First-principles data

Calculations on tetragonal CoRh4 in I4/m, No. 87 (fixed IrRh4 cell) with SevenNet-0 (machine-learned potential) yield a C44 of 80.70 GPa, a νH of 0.368, a polycrystalline P-wave velocity of 5.010 km/s, a speed of sound (shear waves, polycrystal) of 2.288 km/s and an elastic Debye temperature θD of 316.4 K.

Calculations on Co3Pt2Ni in P3m1 with SevenNet-l3i5 (machine-learned potential) yield a C44 of 65.73 GPa, a νH of 0.369, a polycrystalline P-wave velocity of 4.916 km/s, a speed of sound (shear waves, polycrystal) of 2.243 km/s and an elastic Debye temperature θD of 320.4 K.

Calculations on trigonal Cd4S2SeTe in P3m1, No. 156 with GGA-PBEsol yield a C44 of 12.28 GPa, a νH of 0.373, a polycrystalline P-wave velocity of 3.646 km/s, a speed of sound (shear waves, polycrystal) of 1.641 km/s and an elastic Debye temperature θD of 181.7 K.

With r²SCAN, we obtain for tetragonal KScTe4 in P4/nbm, No. 125 a C44 of 12.31 GPa, a νH of 0.255, a polycrystalline P-wave velocity of 3.305 km/s, a speed of sound (shear waves, polycrystal) of 1.896 km/s and an elastic Debye temperature θD of 196.5 K.

With CHGNet 0.3.0 (machine-learned potential), we obtain for hexagonal KErS2 in P6_3/mmc, No. 194 a C44 of 14.76 GPa, a νH of 0.336, a polycrystalline P-wave velocity of 3.746 km/s, a speed of sound (shear waves, polycrystal) of 1.861 km/s and an elastic Debye temperature θD of 210.2 K.

Calculations on FeCo5Li2 in I4/mmm with MACE-MPA-0 (machine-learned potential) yield a C44 of 86.34 GPa, a νH of 0.306, a polycrystalline P-wave velocity of 4.736 km/s, a speed of sound (shear waves, polycrystal) of 2.503 km/s and an elastic Debye temperature θD of 367.8 K.

With MACE-MPA-0 (machine-learned potential), we obtain for tetragonal CrRh2Ni9 in P4/mmm, No. 123 a C44 of 126.7 GPa, a νH of 0.305, a polycrystalline P-wave velocity of 6.022 km/s, a speed of sound (shear waves, polycrystal) of 3.192 km/s and an elastic Debye temperature θD of 467.9 K.

With EAM (force field), we obtain for tetragonal Ni2AgCu2 in I4mm, No. 107 a C44 of 57.24 GPa, a νH of 0.355, a polycrystalline P-wave velocity of 4.247 km/s, a speed of sound (shear waves, polycrystal) of 2.016 km/s and an elastic Debye temperature θD of 288.4 K.

Calculations on tetragonal TiPtNi2Ge2 in P4mm, No. 99 with PET-OMat-S (machine-learned potential) yield a C44 of 45.12 GPa, a νH of 0.362, a polycrystalline P-wave velocity of 4.786 km/s, a speed of sound (shear waves, polycrystal) of 2.225 km/s and an elastic Debye temperature θD of 308.7 K.

Calculations on rhombohedral Ga3AlBSb5 in R3m, No. 160 with PET-OMat-S (machine-learned potential) yield a C44 of 27.26 GPa, a νH of 0.256, a calculated Vickers hardness (empirical relation) of 4.501 GPa, a polycrystalline P-wave velocity of 4.205 km/s, a speed of sound (shear waves, polycrystal) of 2.410 km/s and an elastic Debye temperature θD of 263.5 K.

Calculations on FeCo2Zn in Fm-3m with HSE yield a C44 of 97.00 GPa, a largest on-site spin moment of 3.303 Bohr magnetons and a νH of 0.259.

With MACE-MPA-0 (machine-learned potential), we obtain for rhombohedral CdScSbS in R3m, No. 160 (fixed CdInSbS cell) a C44 of 11.24 GPa, a νH of 0.382, a polycrystalline P-wave velocity of 3.159 km/s, a speed of sound (shear waves, polycrystal) of 1.379 km/s and an elastic Debye temperature θD of 147.2 K.

Calculations on tetragonal Fe5Mn3 in I4/mmm, No. 139 with MACE-MPA-0 (machine-learned potential) yield a C44 of 144.2 GPa, a νH of 0.190, a polycrystalline P-wave velocity of 5.147 km/s, a speed of sound (shear waves, polycrystal) of 3.185 km/s and an elastic Debye temperature θD of 467.9 K.

With PET-OMat-S (machine-learned potential), we obtain for tetragonal V4Mo3Ni in P4/mmm, No. 123 a C44 of 33.34 GPa, a νH of 0.386, a polycrystalline P-wave velocity of 5.792 km/s, a speed of sound (shear waves, polycrystal) of 2.499 km/s and an elastic Debye temperature θD of 349.1 K.

With PET-OMAD-S (machine-learned potential), we obtain for Lu3Rh2Pt in P4/mmm a C44 of 44.69 GPa, a νH of 0.384, a polycrystalline P-wave velocity of 3.502 km/s, a speed of sound (shear waves, polycrystal) of 1.520 km/s and an elastic Debye temperature θD of 193.2 K.

With r²SCAN, we obtain for cubic CsHgCl3 in Pm-3m, No. 221 (fixed CsPbCl3 cell) (remark: doubtful: a control may not isolate what it is meant to, or may not be quite as described) a C44 of 8.44 GPa.

With MACE-MPA-0 (machine-learned potential), we obtain for hexagonal Co12PdRu3 in P-6m2, No. 187 a C44 of 81.43 GPa, a νH of 0.286, a polycrystalline P-wave velocity of 5.826 km/s, a speed of sound (shear waves, polycrystal) of 3.190 km/s and an elastic Debye temperature θD of 464.3 K.

With PET-MAD-S 1.6 (machine-learned potential), we obtain for rhombohedral Nb3MoC4 in R-3m, No. 166 a C44 of 173.7 GPa, a νH of 0.301, a polycrystalline P-wave velocity of 7.188 km/s, a speed of sound (shear waves, polycrystal) of 3.832 km/s and an elastic Debye temperature θD of 571.2 K.

With SevenNet-l3i5 (machine-learned potential), we obtain for tetragonal Sc2Ti2PSb in I4mm, No. 107 a C44 of 38.86 GPa, a νH of 0.296, a polycrystalline P-wave velocity of 5.405 km/s, a speed of sound (shear waves, polycrystal) of 2.908 km/s and an elastic Debye temperature θD of 361.1 K.

Calculations on tetragonal ZrHfMoN3 in I4mm, No. 107 with MACE-MPA-0 (machine-learned potential) yield a C44 of 77.92 GPa, a νH of 0.334, a polycrystalline P-wave velocity of 6.649 km/s, a speed of sound (shear waves, polycrystal) of 3.323 km/s and an elastic Debye temperature θD of 491.5 K.

With rVV10, we obtain for rhombohedral Sb4SeS2 in R-3m, No. 166 a C44 of 26.29 GPa and a νH of 0.276.

Calculations on rhombohedral Hg4Zn3Se2Te5 in R3m, No. 160 with Stillinger-Weber (force field) yield a C44 of 16.71 GPa, a νH of 0.340, a polycrystalline P-wave velocity of 3.179 km/s, a speed of sound (shear waves, polycrystal) of 1.564 km/s and an elastic Debye temperature θD of 169.1 K.

With MACE-MPA-0 (machine-learned potential), we obtain for tetragonal MnCoZrSi2 in I-4m2, No. 119 a C44 of 107.5 GPa, a νH of 0.262, a polycrystalline P-wave velocity of 6.862 km/s, a speed of sound (shear waves, polycrystal) of 3.896 km/s and an elastic Debye temperature θD of 534.0 K.

Calculations on LaCuF6 in R-3m with SevenNet-l3i5+D3(BJ) (machine-learned potential) yield a C44 of 17.83 GPa and a νH of 0.453.

Calculations on LiGeP in P63mc with PET-MAD-S 1.6 (machine-learned potential) yield a C44 of 19.19 GPa, a νH of 0.253, a polycrystalline P-wave velocity of 4.997 km/s, a speed of sound (shear waves, polycrystal) of 2.874 km/s and an elastic Debye temperature θD of 360.1 K.

Calculations on rhombohedral MgAlInPbO6 in R3, No. 146 with MACE-MPA-0 (machine-learned potential) yield a C44 of 64.07 GPa, a νH of 0.303, a polycrystalline P-wave velocity of 6.122 km/s, a speed of sound (shear waves, polycrystal) of 3.257 km/s and an elastic Debye temperature θD of 477.2 K.

With PET-OMat-S (machine-learned potential), we obtain for trigonal MgHg5Se2Te4 in P3m1, No. 156 a C44 of 11.10 GPa, a νH of 0.335, a polycrystalline P-wave velocity of 2.772 km/s, a speed of sound (shear waves, polycrystal) of 1.380 km/s and an elastic Debye temperature θD of 141.6 K.

Calculations on tetragonal Ta3Mo2Rh in P4/mmm, No. 123 with SevenNet-l3i5 (machine-learned potential) yield a C44 of 55.83 GPa, a νH of 0.413, a polycrystalline P-wave velocity of 4.591 km/s, a speed of sound (shear waves, polycrystal) of 1.766 km/s and an elastic Debye temperature θD of 233.3 K.

Calculations on WRu5Si4 in P4/mmm with GGA-PBEsol yield a C44 of 92.54 GPa, a νH of 0.313, a polycrystalline P-wave velocity of 6.599 km/s, a speed of sound (shear waves, polycrystal) of 3.443 km/s and an elastic Debye temperature θD of 491.3 K.

Calculations on tetragonal CaRuC in P4/nmm, No. 129 with PET-OMat-S (machine-learned potential) yield a C44 of 11.37 GPa and a νH of 0.264.

Calculations on Ta2Fe3Co in P63/mmc with MACE-MPA-0 (machine-learned potential) yield a C44 of 47.65 GPa, a νH of 0.351, a polycrystalline P-wave velocity of 4.648 km/s, a speed of sound (shear waves, polycrystal) of 2.226 km/s and an elastic Debye temperature θD of 316.6 K.

With SevenNet-l3i5 (machine-learned potential), we obtain for hexagonal ZrTiSi in P-62m, No. 189 a C44 of 66.42 GPa, a νH of 0.342, a polycrystalline P-wave velocity of 6.078 km/s, a speed of sound (shear waves, polycrystal) of 2.977 km/s and an elastic Debye temperature θD of 382.0 K.